Calculations on Mn$_{2}$IrPd in C2/m, #12 (biaxially strained by +1% in the (001) plane) with DFT (PBEsol) yield a cell volume per atom of 13.6 Å^3/atom.